{"formula": "3-atom Zn cluster on the bare NiAl(110) surface", "case": "no reaction with the surface", "xc": "RPBE", "remark": "the same calculation in r2SCAN+rVV10 missed its lab check", "energy of the heaped or upright form less the flat-lying form [eV]": 0.15}
{"formula": "a 4-atom Re cluster on a free monolayer of MoS2, with one top S in 16 missing", "case": "unreacted with the surface", "xc": "HSE06+D3(BJ)//r²SCAN+rVV10", "remark": "the same calculation in r2SCAN+rVV10 missed its lab check; rests on an intact structure that is metastable against reacting with the surface; the flat form isn't level", "energy of the heaped or upright form less the flat-lying form [eV]": -1.48}
{"formula": "Zn4/Ag(111)", "case": "no reaction with the surface", "xc": "RPBE", "remark": "the same calculation in r2SCAN+rVV10 missed its lab check", "energy of the heaped or upright form less the flat-lying form [eV]": 0.14}
{"formula": "cluster of 4 Mg atoms on adsorbate-free Si(100) in the p(2×2) buckled-dimer reconstruction", "case": "no reaction with the surface", "xc": "GGA-PBEsol", "remark": "the same calculation in r2SCAN+rVV10 missed its lab check; may include a change of the surface itself; an atom lies within the surface", "energy of the heaped or upright form less the flat-lying form [eV]": 1.54}
{"formula": "6-atom Ni cluster on the bare RuO2(110) surface", "case": "no reaction with the surface", "xc": "GGA-PBEsol", "remark": "the same calculation in r2SCAN+rVV10 missed its lab check; rests on an intact structure that is metastable against reacting with the surface; the slab's magnetism may be an artefact", "energy of the heaped or upright form less the flat-lying form [eV]": 0.03}
{"formula": "Fe_3 on NH-terminated TiN(111), NH filling every site of the next N layer", "case": "no reaction with the surface", "xc": "r²SCAN+rVV10", "remark": "this method missed its lab check; rests on an intact structure that is metastable against reacting with the surface; its magnetic state differs between methods; an idealized termination", "energy of the heaped or upright form less the flat-lying form [eV]": 0.69}
{"formula": "5-atom Mn nanocluster on β-Si3N4(10-10) whose surface holds 4.5 NH2 and 4.5 NH per nm²", "case": "no reaction with the surface", "xc": "r²SCAN+rVV10", "remark": "this method missed its lab check; the flat form isn't level", "energy of the heaped or upright form less the flat-lying form [eV]": -1.19}
{"formula": "Zn_5/hydroxylated α-Al2O3(0001) with 15.3 μ-OH per nm²", "case": "no reaction with the surface", "xc": "r²SCAN+rVV10", "remark": "this method missed its lab check; the flat form isn't level", "energy of the heaped or upright form less the flat-lying form [eV]": -0.56}